| formula | functional | remark | net spin moment (charge 0) [μB] | distance from the Ge atom to its nearest neighbour, N (charge 0) [Å] | Bader charge of the Ge atom (charge 0) [e] | net spin moment (charge -1) [μB] |
|---|---|---|---|---|---|---|
| Ge adatom on free-standing monolayer h-BN | HSE | such sites, shapes and spins missed their lab check | 2 | 2.40 | 0.02 | 3 |